Simulation summary

## hydroxylated monoclinic HfO2(-111), with 2.3 terminal OH and 2.3 bridging OH per nm², F atom (in F3S; bonded to S; F-S 1.70 Å) of reacted SF4 (split into F3S (on O) and F (on Hf)), coverage 0.76 per nm²
r²SCAN ΔSCF on r²SCAN+rVV10 geometries results
remark: not checked against measurements; other products may be lower
F 1s binding energy shift with respect to the mean F bonded to S in the free SF4 molecule (4 atoms): -4.01 eV
initial-state contribution to the F 1s core-level shift relative to F bonded to S in gaseous SF4, a mean over 4 such atoms: -2.27 eV
screening-induced part of the F 1s core-level shift relative to the average of 4 F atoms bonded to S in free SF4 molecules: -1.74 eV